monoclinic ordered Cd0.25Hg0.5Zn0.25Te0.5S0.5 (Cm) | MACE-MPA-0 (machine-learned potential) | volume 29.8 Å³ per atom
rhombohedral As2 In5 N1 P2 (R3m) | PET-MAD-S 1.6+D3(BJ) (machine-learned potential) (remark: without LO-TO splitting) | highest zone-center phonon frequency 526 cm⁻¹
CuPd (P-6m2) | r2SCAN | density 10.49 g/cm³ | mean distance to the nearest neighbour 2.640 Å | lattice constant a 2.699 Å | lattice constant c 4.261 Å | mean distance from the Cu site to its 12 nearest neighbours 2.670 Å
tetragonal As3 Ga1 Hf2 (P-4m2) | SCAN | volume 18.1 Å³ per atom
orthorhombic Al3 As1 Bi3 In1 (Amm2) | PBEsol | lowest optical phonon at the zone centre (negative if imaginary) 30.70 cm⁻¹
tetragonal Ba2 F1 O3 Sc1 (P4/nmm), -2.4% uniaxial strain along [001] | r2SCAN | theoretical band gap 4.14 eV
Ag2CdGeTe4 (I-42m) | r2SCAN+D3(BJ)-ATM+SOC | volume 31.8 Å³ per atom
tetragonal ordered Ga0.8Al0.2P0.8As0.2 (I-4m2) | PBEsol | hole mass (harmonic mean over directions) 0.222 m_e | shear modulus (Hill average) 49.36 GPa | Young's modulus (Hill average) 123.4 GPa | elastic constant C11 157.2 GPa | elastic constant C12 30.19 GPa
trigonal Ge5 Sn1 (P3m1) | PBEsol (remark: without LO-TO splitting) | highest zone-center phonon frequency 273 cm⁻¹
monoclinic Cu2SiS3 (Cc), +3% biaxial strain in the (001) plane | r2SCAN (remark: without LO-TO splitting) | highest zone-center phonon frequency 526 cm⁻¹
orthorhombic ordered Cd0.25Hg0.75S0.25Te0.75 (Amm2) | Stillinger-Weber (force field) | bulk modulus 47 GPa
tetragonal Al1 Ir1 Zn2 (I-4m2) | PET-OMat-S (machine-learned potential) | bulk modulus 149 GPa
tetragonal Ag1 In1 S4 Sn1 (I-4) | PET-OMat-S (machine-learned potential) | shear modulus (Hill average) 14.61 GPa | Young's modulus (Hill average) 36.87 GPa | elastic constant C11 36.85 GPa | elastic constant C12 17.84 GPa | elastic constant C13 20.93 GPa | elastic constant C33 39.25 GPa
monoclinic Al1 Ca1 Fe3 Zn1 (P2/m) | PBEsol+SOC | net magnetic moment 1.02 μB per atom
tetragonal Br1 Cl5 Cs2 Po1 (I4mm), +1% biaxial strain in the (100) plane | LDA | energy relative to the unstrained cell 0.635 meV/atom | mean in-plane stress, positive in tension 0.334 GPa
hexagonal Ge1 Ni3 (P6_3/mmc), -1.2% uniaxial strain along [1-100] | r2SCAN | theoretical band gap 0.00 eV